| crystal | symmetry | case | method | result |
|---|---|---|---|---|
| SnCu3 | - | (111) film, approximately 9 Å thick | WC | density of states within about 0.2 eV of the Fermi energy 0.437 states/eV per atom |
| Pd2Pt5Fe5 | C2/m, #12 | - | DFT (PBEsol) | length of lattice vector a 13.76 Å; b-axis lattice constant 2.707 Å; unit cell dimension c 10.07 Å; volumetric mass density 14.80 g/cc; average nearest-neighbor distance 2.615 Å; β angle of the conventional unit cell 118.6 deg |